G0W0@r²SCAN, with spin-orbit coupling where it matters, at 300 K predicts that chalcopyrite ZnGeSb2 (space group I-42d) has a p-type DOS effective mass md* at the G₀W₀ level of 0.28 m_e.
G0W0@r²SCAN, with spin-orbit coupling where it matters, at 300 K gives Ge3W4S11 (space group P-3) (start: r²SCAN, carriers: holes) a p-type DOS effective mass md* at the G₀W₀ level of 3.48 m_e.
G0W0@r²SCAN, with spin-orbit coupling where it matters, at 300 K predicts that ordered W0.5Mo0.5S4 (space group P1) (start: r²SCAN, carriers: holes) has a p-type DOS effective mass md* at the G₀W₀ level of 0.66 m_e.
G0W0@r²SCAN, with spin-orbit coupling where it matters, at 300 K gives Ra4ZrTi2SnO12 (space group R3m) a p-type DOS effective mass md* at the G₀W₀ level of 1.33 m_e.